formula & symmetry & functional & mean separation ⟨d⟩ between titanium and its 15 closest neighbors [Å] \\
\hline
ordered Zr$_{0.5}$Ti$_{1.5}$Ge & Fmm2, No. 42 & r2SCAN meta-GGA & 3.085 \\